Simulation summary

Crystal, Space group, Functional, Remark, Bulk modulus divided by modulus of rigidity, Compressional wave velocity [km/s], Speed of sound (transverse waves) [km/s], Mean sound velocity vm [km/s], Debye temperature θD [K], Lower limit of lattice thermal conductivity [W/m·K]
AgAuZr, P21/m, r2SCAN meta-GGA, "metallic, and in good metals electrons carry most of the heat", 4.09, 3.92, 1.68, 1.90, 213, 0.58
MnS6Ta2, P-1, r2SCAN+rVV10, -, 1.95, 3.29, 1.81, 2.02, 217, 0.50
B2CoIrY, I-4m2, r2SCAN meta-GGA, "metallic, and in good metals electrons carry most of the heat", 1.34, 5.55, 3.39, 3.75, 475, 1.2
C6H8AgIN2, P-1, r2SCAN+rVV10, -, 3.08, 2.59, 1.23, 1.39, 183, 0.55
CrGaO6Te, P42nm, r2SCAN+U, -, 1.87, 7.82, 4.37, 4.86, 663, 1.9
SnTiZn, Amm2, r2SCAN meta-GGA, "metallic, and in good metals electrons carry most of the heat", 1.93, 4.86, 2.69, 3.00, 343, 0.84
As8Mg3Si6, P4332, r2SCAN meta-GGA, -, 1.70, 5.05, 2.90, 3.22, 336, 0.74
Hf3InPt12, P4/mmm, r2SCAN meta-GGA, "metallic, and in good metals electrons carry most of the heat", 2.43, 4.38, 2.26, 2.53, 298, 0.78
Pt2RhTi, P4/mmm, r2SCAN meta-GGA, "metallic, and in good metals electrons carry most of the heat", 1.94, 5.35, 2.96, 3.30, 402, 1.0
MgNiP2O7, P21/c, r2SCAN+U, -, 1.92, 7.74, 4.29, 4.78, 643, 1.9
MgZn3S4, P-43m, r2SCAN meta-GGA, -, 2.40, 5.65, 2.93, 3.28, 357, 0.86
B5KO9Pb, P21/c, r2SCAN meta-GGA, -, 1.25, 4.01, 2.50, 2.75, 356, 0.95